{"compound": "cubic Y2O3", "space_group": "Ia-3", "system": "N on O's site, charge +4, C1 symmetry", "method": "HSE06 at r2SCAN's lattice", "average N–O bond length over 2 bonds to the defect N [Å]": 1.350}
{"compound": "ordered Hf0.5Zr0.5O2", "space_group": "Pc", "system": "complex formed by a substitutional Al impurity at the Hf site and a substitutional N impurity at the O site, C1-symmetry defect of charge +3 at a 3-fold coordinated oxygen site, polar orthorhombic structure with alternating (001) layers of hafnium and zirconium", "method": "PBEsol at r2SCAN's lattice", "average N–O bond length over 2 bonds to the defect N [Å]": 1.345, "average Al–O bond length over 3 bonds to the defect Al [Å]": 1.836}